Simulation summary

We ran MACE-MPA-0 (machine-learned potential) on Sn3PbTe4 in Pm-3m (remark: doubtful: the cell and its end members may not have kept one structure) and found that its enthalpy of mixing ΔH_mix from the Fm-3m end members SnTe and PbTe is 3.520 meV atom⁻¹.